DFT results

[HSE06 on r²SCAN geometries] low-density a-InGaZnO4 model with ρ = 5.24 g·cm⁻³, Zn atom (bonded to 4 O; 3.93 Å from the defect) at interstitial H (charge -1; as H on metal; nearest metals In at 1.7 Å, Ga at 3.1 Å, Ga at 3.5 Å, Zn at 3.7 Å and Ga at 3.7 Å) (remark: such values missed their lab check; a learned potential made the glass; usually not the lowest form at this charge): ⁶⁷Zn NMR quadrupolar coupling parameter C_Q = 28.4 MHz